Calculated properties

Compound & Case & Theory & Remark & Result \\
\hline
vacant O site in amorphous InGaZnO4 & number of atoms: 168, sample index: 4, Fermi level: CBM, reference: ½O2 & HSE06 & a learned potential made the glass; not checked against measurements & E_f at the most stable site (q = +2) 2.27 eV; E_f at the most stable site (q = 0) 2.74 eV \\
V_O defect in amorphous In-Ga oxide, In/Ga = 1/1 & number of atoms: 180, sample index: 1, Fermi level: CBM, reference: ½O2 & DD-PBE0 & a learned potential made the glass; not checked against measurements & E_f at the most stable site (q = 0) 2.24 eV \\
interstitial H in amorphous In2O3 & 180-atom sample no. 4, Fermi level at the conduction band minimum, against ½H2 & r2SCAN & a learned potential made the glass; not checked against measurements & E_f at the most stable site (q = +1) -1.82 eV; most-stable-site formation energy (charge -1, only hydridic H counted at -1) 0.79 eV \\
an O vacancy in amorphous Ga2O3 & 180-atom sample no. 1, Fermi level at the conduction band minimum, against ½O2 & r2SCAN & a learned potential made the glass; not checked against measurements & E_f at the most stable site (q = +2) 3.42 eV; E_f at the most stable site (q = 0) 3.23 eV \\
interstitial H in amorphous In-Zn-O with an In/Zn atomic ratio of 1/5 & number of atoms: 150, sample index: 6, Fermi level: CBM, reference: ½H2 & HISS & a learned potential made the glass; not checked against measurements & E_f at the most stable site (q = +1) -0.65 eV; most-stable-site formation energy (charge -1, only hydridic H counted at -1) 0.07 eV \\
missing oxygen atom in amorphous In-Ga-Zn oxide with In, Ga and Zn in the atomic ratio 2:1:2 & number of atoms: 161, sample index: 3, Fermi level: CBM, reference: ½O2 & DD-PBE0 & a learned potential made the glass; not checked against measurements & E_f at the most stable site (q = +2) 2.70 eV; E_f at the most stable site (q = 0) 2.38 eV \\
interstitial hydrogen in amorphous indium gallium zinc oxide (In:Ga:Zn = 10:1:1) & number of atoms: 177, sample index: 2, Fermi level: CBM, reference: ½H2 & HSE06 & a learned potential made the glass; not checked against measurements & E_f at the most stable site (q = +1) -1.79 eV; most-stable-site formation energy (charge -1, only hydridic H counted at -1) 0.75 eV \\
interstitial hydrogen in amorphous indium gallium zinc oxide (In:Ga:Zn = 4:1:1) & number of atoms: 174, sample index: 7, Fermi level: CBM, reference: ½H2 & HSE06 (relaxed in HSE06) & a learned potential made the glass; not checked against measurements; corrected for the glass's own relaxation & E_f at the most stable site (q = +1) -1.21 eV \\
interstitial hydrogen in amorphous indium gallium zinc oxide (In:Ga:Zn = 1:1:2) & number of atoms: 162, sample index: 6, Fermi level: CBM, reference: ½H2 & HISS & a learned potential made the glass; not checked against measurements & E_f at the most stable site (q = +1) -0.77 eV; most-stable-site formation energy (charge -1, only hydridic H counted at -1) 0.13 eV \\
interstitial H in amorphous In-Ga-O with an In/Ga atomic ratio of 1/5 & number of atoms: 180, sample index: 7, Fermi level: CBM, reference: ½H2 & HISS & a learned potential made the glass; not checked against measurements; includes a lasting rearrangement of the glass & most-stable-site formation energy (charge -1, OH plus two adjacent trapped electrons) 0.00 eV \\
V_O defect in amorphous Ga-Zn oxide, Ga/Zn = 2/1 & number of atoms: 168, sample index: 8, Fermi level: CBM, reference: ½O2 & r2SCAN & a learned potential made the glass; not checked against measurements & E_f at the most stable site (q = 0) 2.71 eV \\
V_O defect in amorphous In-Zn oxide, In/Zn = 1/1 & number of atoms: 162, sample index: 3, Fermi level: CBM, reference: ½O2 & r2SCAN & a learned potential made the glass; not checked against measurements; the neutral vacancy may ionise in a larger cell & E_f at the most stable site (q = 0) 2.77 eV \\
interstitial H in amorphous In-Zn oxide (In:Zn = 2:1) & 168-atom sample no. 1, Fermi level at the conduction band minimum, against ½H2 & r2SCAN & a learned potential made the glass; not checked against measurements & E_f at the most stable site (q = +1) -1.59 eV; most-stable-site formation energy (charge -1, only hydridic H counted at -1) 1.16 eV \\
interstitial H in amorphous In-Ga-Zn oxide (In:Ga:Zn = 1:2:1) & 171-atom sample no. 6, Fermi level at the conduction band minimum, against ½H2 & HSE06 (relaxed in HSE06) & a learned potential made the glass; not checked against measurements & E_f at the most stable site (q = +1) -0.76 eV; most-stable-site formation energy (charge -1, only hydridic H counted at -1) 0.69 eV \\
interstitial H in amorphous In-Ga-Zn oxide (In:Ga:Zn = 3:1:1) & 168-atom sample no. 2, Fermi level at the conduction band minimum, against ½H2 & HSE06 (relaxed in HSE06) & a learned potential made the glass; not checked against measurements & E_f at the most stable site (q = +1) -1.30 eV; most-stable-site formation energy (charge -1, only hydridic H counted at -1) 0.97 eV; most-stable-site formation energy (charge -1, OH plus two adjacent trapped electrons) 0.33 eV \\
interstitial hydrogen in amorphous indium gallium zinc oxide (In:Ga:Zn = 5:1:6) & number of atoms: 162, sample index: 5, Fermi level: CBM, reference: ½H2 & HSE06 (relaxed in HSE06) & a learned potential made the glass; not checked against measurements & E_f at the most stable site (q = +1) -1.07 eV; most-stable-site formation energy (charge -1, only hydridic H counted at -1) 0.54 eV; most-stable-site formation energy (charge -1, OH plus two adjacent trapped electrons) -0.01 eV \\